According to Stillinger-Weber (force field), CdS3Zn2 (Imm2) ((100) plane strained biaxially by +1%, remaining dimensions unchanged) has an energy relative to the unstrained cell of 1.977 meV/atom and a mean in-plane stress, positive in tension of 1.448 GPa.
At the GFN1-xTB (tight binding) level, a two-dimensional (2D) nanosheet of tungsten(IV) selenide (+2% equibiaxial in-plane strain) shows an energy relative to the unstrained cell of 9.292 meV/atom and a mean in-plane stress, positive in tension of 2.287 N/m.